First-principles data

the Zr3Ti3SiAs2 (11-20) surface (P-62m) (terminated by 2 Ti over SiAs2) was studied in r2SCAN meta-GGA, where its work function φ equals 3.09 eV.
Within HSE06 hybrid DFT, the (001) surface of Bi2TiO5 (Pnma) (ending in Bi over O and O, from the bulk band edges) is found to have a CBM depth below vacuum of 1.69 eV.
the La2Y3Pd2 (100) surface (C2/m) (terminated by Y over Y and LaPd and, on the other side, terminated by Y over LaPd) was studied in r2SCAN meta-GGA, where its mean E_surf equals 0.97 J m-2 and its average of the principal surface stresses (mean of both faces, tension positive) equals 0.2 N/m.
A neutral vacant N site (Va_N) in Ba3Si6O9N4 (P3) (Wyck. 3d, frac. coords [0.43, 0.29, 0.63], N-rich regime) was studied in r2SCAN meta-GGA, where its unrelaxed formation energy E_f equals 6.49 eV and its change in total magnetization equals 1 Bohr magnetons.